Simulation summary

| Formula | Space group | System | Functional | Remark | Result |
|---|---|---|---|---|---|
| Sn-substituted (112)[1-10] STGB (Si site) of C11b MoSi$_2$ | - | 1.22 solute atoms per nm² | LAK + Landauer transport | the same calculation in r2SCAN missed its lab check on pure metals' clean boundaries; may not be converged; sensitive to the cell, as the crystal has few channels | solute contribution to the specific grain boundary resistance -3.4 fΩ m²; specific resistance 12.9 fΩ m²; 1 − T̄ (T̄ = mean electron transmission probability) 60.1 %; ballistic Landauer conductance per unit area 0.04643 ×10¹⁵ S/m² |
| amorphous InGaZnO$_4$ film surface with an areal OH density of 6.9/nm² | - | reaction O-H* + HfCl4 → O-HfCl3* + HCl at a full inhibitor layer of (dimethylamino)trimethylsilane (bound by SiMe3(NMe2) + H* → SiC3H9* + C2H7N; 3.4 per nm²), less one molecule per cell,, 1.16 nm² cell, gas at 10 Pa | transition-state theory on rev-vdW-DF2//r2SCAN+rVV10 | not checked against measurements; from a constrained structure, not a true saddle; one patch of a glass that a learned potential made; the rate leaves out the wait in a deeper state, so may be far too fast; the slab has a lower form; the top may be a constrained point on the way into the layer; with estimated vibrations | log10 of the site-normalised net rate (s⁻¹) at 150 °C, parallel reactions not considered -1.6; log10 of the site-normalised net rate (s⁻¹) at 250 °C, parallel reactions not considered -1.4; log10 of the site-normalised net rate (s⁻¹) at 350 °C, parallel reactions not considered -1.2 |
| amorphous HfO$_2$ film surface with an areal OH density of 6.7/nm² | - | reaction O-H* + Hf(NEtMe)4 → O-Hf(NEtMe)3* + HNEtMe (Hf(NEtMe)4 = tetrakis(ethylmethylamido)hafnium) at a full inhibitor layer of (dimethylamino)trimethylsilane (bound by SiMe3(NMe2) + H* → SiC3H9* + C2H7N; 2.5 per nm²), less one molecule per cell,, 1.19 nm² cell, gas at 10 Pa | transition-state theory on r2SCAN+rVV10 | not checked against measurements; one patch of a glass that a learned potential made; the top may be a constrained point on the way into the layer; with estimated vibrations | common logarithm of the rate coefficient for the reverse process (per second) at 250 °C 3.5; base-10 logarithm of the reactive sticking coefficient, 250 °C -6.5 |
| reaction Mo(C6H6)* + O* → Mo* + cyclo[CH(O)CHCHCHCHCH]* on Mo(321) | - | - | harmonic transition-state theory on RPBE//rev-vdW-DF2 | the barrier may be far too high, as the path may not begin at the reactant's lowest pose; only an estimate, as no saddle converged | 200 °C forward rate constant per site at unit coverages, log10(k/s⁻¹) -14.0; 300 °C forward rate constant per site at unit coverages, log10(k/s⁻¹) -9.1; 400 °C forward rate constant per site at unit coverages, log10(k/s⁻¹) -5.8; log10 of the reverse rate constant in s⁻¹ at 300 °C, per site at unit coverages 5.2 |
| amorphous phase of SiO$_2$ | - | reaction Si-O + HBr → Si-Br + H-O of one molecule with one Si-O bond, at one 1.61 Å bond picked as typical, with the attacked Si bonded to 4 O, and the leaving O to 2 Si at an angle of 158° to the bond | transition-state theory on r2SCAN+rVV10 | not checked against measurements; a learned potential made the glass; rough, as the saddle's unstable mode wasn't resolved; no tunnelling or back reaction | pre-exponential factor including the ZPE term at 25 °C (log10 of the value in s⁻¹) 10.7; log₁₀ k (k in s⁻¹, from the reactant complex, 400 °C) -3.2; decadic logarithm of the rate in s⁻¹, normalised per bond, with the dissolved molecules in equilibrium with 1 bar of gas at 400 °C -8.2; pre-exponential factor including the ZPE term at 400 °C (log10 of the value in s⁻¹) 11.3; log₁₀ k (k in s⁻¹, from the reactant complex, 900 °C) 3.1; decadic logarithm of the rate in s⁻¹, normalised per bond, with the dissolved molecules in equilibrium with 1 bar of gas at 900 °C -2.6 |
| first intermediate in the aqueous oxidation of the Ge-Si bond of Ge(SiH3)(OH)2-SiH3 (a cluster model of SiGe) by H2O2 | - | 1 further explicit water, etchant at 1 mol/L, multistep oxidation; at this point: with the bond whole | B3LYP-D4/C-PCM | - | internuclear distance of the scissile Ge–Si bond to the leaving group 2.462 Å |
| Ga$_2$O$_3$ (amorphous) | - | O atom (neighbours Ga at 1.86 Å (which has 5 O), Ga at 1.88 Å (4 O), Ga at 1.90 Å (5 O)), defect-free, quenched sample 4, rearranged to a lower form, 1 eV broadening, energy scale calibrated to ZnO's measured peak | r2SCAN with half a core hole | not checked against measurements; a learned potential made the glass | O K-edge σ$_{abs}$ at peak 1 of 5 0.70 Mb; O K-edge absorption cross section at the 2nd of 5 peaks 1.51 Mb; photoabsorption cross-section σ at the 3rd of 5 O K-edge peaks 1.14 Mb; O K-edge XAS intensity at the top of peak 4 of 5 (as a cross section) 0.77 Mb; O K-edge XAS intensity at the top of peak 5 of 5 (as a cross section) 0.45 Mb |
| amorphous Si:H at 10 at.% H concentration (cell composition H$_{12}$Si$_{108}$) | - | one CH4 molecule, at one cell's lowest site, centred 2.53 Å from the nearest atom of the undisturbed glass, closest contact H to H 2.21 Å, at rest | r2SCAN+rVV10 | a learned potential made the glass | total Bader charge of the molecule -0.04 e; greatest distance between bonded atoms of the molecule 1.095 Å; largest shift in position of a host atom 0.09 Å; glass deformation energy E$_{def}$ 0.02 eV |
| Al$_5$Mo | #167 | random distribution of Mo on the Al sublattice, 6.2 per 100 lattice sites, or 8% of the Al sites | PBEsol | - | crystal density 4.70 g/cc; volumetric strain with respect to the ideal crystal with an equal number of sites (error bar of at least 0.5 percentage points) -0.2 % |
| thermal-mode ALD of RuAl, step 1 RuCl4, step 2 Al(CH3)2Cl, step 3 H2, on the Al-terminated RuAl(100) growth surface | - | doses: 10 Pa for 2 s then 100 Pa for 10 s then 100 Pa for 10 s, with 5 s purges | a mean-field microkinetic model on optB88-vdW//rev-vdW-DF2 (worse than guessing on published processes) | this model missed its lab check; growth from the precursor alone may be false; saturation is unsure, as dense layers rebuild the surface; unlimited, CVD-like growth from an endless supply of gas, off the film's composition; the amount may depend on the film's assumed reach | net Al deposition per ALD cycle at 300 °C 5.3 atoms/nm²; net Ru deposition per ALD cycle at 300 °C 3.6 atoms/nm² |
| aqueous cleavage of the As-O bond of As(OH)2-OAs(OH)2 (a cluster model of the native oxide of a III-V compound of As) by H3PO4 | - | 3 further explicit waters, etchant at 1 mol/L, direct path with no adduct | LC-ωPBE-D3(BJ)/SMD//B3LYP-D4 | this method missed its lab check | ΔG of the reactant complex vs. separated reactants (25 °C) 33.2 kJ mol⁻¹; Gibbs energy of the transition state relative to the separated reactants (As-O forms and As-O breaks, 25 °C) 65.3 kJ/mol; Gibbs free energy of the product complex relative to the separated reactants at 25 °C 17.2 kJ mol⁻¹ |
| gas-phase reaction ReCp(CO)2(SMe2) → ReCp(CO)(SMe2) + CO | - | - | ωB97M(2)//PBE0-D3(BJ) | not checked against measurements | bond dissociation enthalpy, ΔH_298 277.4 kJ mol⁻¹ |
| Si$_2$N$_2$O | #36 | Si-site Ti, charge -1, spin 1/2, about C1 symmetry, nucleus: N with 2 Si at 1.67 Å and 1 Ti at 1.97 Å, 1.97 Å from the atom with the most spin | PBEsol on HSE06 geometries | - | ¹⁴N isotropic hyperfine coupling constant -5.46 MHz; axial part b of the ¹⁴N hyperfine interaction (A∥ = a$_{iso}$ + 2b) 1.02 MHz; C$_Q$(¹⁴N) 0.94 MHz; spin-up minus spin-down electron count in the atom's Voronoi cell 0.031 electrons |
| LaRh3Si2 | Imma | axes c < a < b | r²SCAN | - | cell length a 7.143 Å; b-axis lattice constant 9.804 Å; c lattice constant 5.629 Å |
| Al-doped HfO2/SiO2 on Si(001) | - | Si atom (bonded to 3 Si at 2.35 to 2.37 Å; 0.0 Å from the defect's centre; 0.4 Å into the Si from the Si/SiO2 interface at the channel's lower face) at a Si dangling bond (backed by three Si) (charge -1; 0.4 Å into the Si from the Si/SiO2 interface at the channel's lower face) in a stack | r2SCAN ΔSCF on HSE06 geometries | atoms' shifts narrowly missed their lab check; one small model of the interface; the frozen core made Si's shifts 12% too large in test molecules | Si 2p core-level shift relative to the same atom in the defect-free structure -1.44 eV |
| reaction Ru(chd)(CO)3* → Ru(CO)3* + chd* on Ru(0001) precovered with 7.5 H per nm² | - | 1.59 nm² cell, chd: 1,3-cyclohexadiene | rev-vdW-DF2 | this method missed its lab check on clean surfaces' barriers; DFT didn't follow the whole path | activation barrier relative to the adsorbed reactant 1.71 eV; E$_{TS}$ − E(gas-phase reactant) -1.80 eV |
| gas-phase reaction Al(CH3CH(CH3)O)(CH3)2 + SiH3OSiOSiH3 → Al(Si(CH3)(OSiH3)2)(CH3CH(CH3)O)(CH3) | - | second reactant: a molecular model of a twofold Si, which is a silylene; surface modeled: silica | transition-state theory with Eckart tunneling on ωB97M-V//ωB97X-D3(BJ) | not checked against measurements; overstated, as the saddle lies below the reactants | log10 rate constant (cm3 molecule-1 s-1, 100 °C, high-P limit) -14.1; log10 rate constant (cm3 molecule-1 s-1, 200 °C, high-P limit) -14.7; log10 rate constant (cm3 molecule-1 s-1, 300 °C, high-P limit) -15.0; log10 rate constant (cm3 molecule-1 s-1, 400 °C, high-P limit) -15.2 |
| clean W(110) | - | MoCl5 adsorbed on a full inhibitor layer of C6H6 (bound by C6H6 → C6H5* + ½ H2; 2.7 per nm²), 1.48 nm² cell | transition-state theory on optB88-vdW//r2SCAN+rVV10 | not checked against measurements; each molecule is taken to wait as the bound ion; it binds more strongly between the inhibitors; the adsorbed precursor is ionized, so this holds only at about one per cell; with estimated vibrations | activation energy of non-dissociative desorption at 400 °C (Arrhenius) 1.55 eV; log10 of the rate constant for non-dissociative desorption in s⁻¹ at 250 °C 1.9; log10 of the rate constant for non-dissociative desorption in s⁻¹ at 400 °C 5.3; log10 of the rate constant for non-dissociative desorption in s⁻¹ at 550 °C 7.3 |
| corundum (Al$_2$O$_3$) | - | vacant O lattice site, neutral, 1e20 defects/cm³, averaged over directions | r2SCAN + T-matrix and Boltzmann transport | this method missed its lab check; a lower structure may have been missed; this charge state may not be the stable one | decrease in the lattice contribution to the thermal conductivity at room temperature 10 %; increase in thermal resistivity at room temperature 2.9 m K/kW |
| Si(001) with an overlayer of SiO$_2$ (model 3) | - | Si atom (bonded to 1 H at 1.49 Å and 3 Si at 2.31 to 2.36 Å; 0.9 Å into the Si from the interface) in a stack | PBEsol ΔSCF on HSE06 geometries | atoms' shifts narrowly missed their lab check; one small model of the interface; the frozen core made Si's shifts 12% too large in test molecules | Si 2p binding energy shift relative to the average inside the Si layer -0.04 eV; initial-state ΔBE(Si 2p) vs. mean line in the Si interior -0.34 eV; Si 2p final-state shift vs. the mean BE inside the Si layer 0.30 eV |
| gas-phase DI channel e⁻ + TiBr$_2$ → 2e⁻ + TiBr⁺ + Br | - | - | B2GP-PLYP-D3(BJ)//ωB97X-D3(BJ) | not checked against measurements | thermochemical threshold at 0 K 11.37 eV |
| SiH2Cl2 adsorbed on Ni/Si-terminated NiSi(010) (axes b < a < c) | - | - | optB88-vdW//rev-vdW-DF2 | the same calculation in rev-vdW-DF2 missed its lab check on binding energies | harmonic-oscillator adsorption free energy at 10 Pa, 200 °C 0.38 eV; harmonic-oscillator adsorption free energy at 10 Pa, 300 °C 0.64 eV; harmonic-oscillator adsorption free energy at 10 Pa, 400 °C 0.89 eV |
| polar o-ZrO$_2$ with 6.25% of the cations replaced by Al and 1.56% of the O sites left vacant as compensation | - | (001) film at 0% biaxial strain, one quasi-random Zr30Al2O63 cell, lowest unconstrained path found for polarization reversal in 32 formula units | r²SCAN | not checked against measurements | ferroelectric switching barrier 19.0 meV per formula unit |
| dissociative attachment process e + TiOBr$_2$ → Br + TiOBr⁻ in the gas phase | - | - | B2GP-PLYP-D3(BJ)//ωB97X-D3(BJ) | not checked against measurements | thermochemical threshold at 0 K 2.59 eV |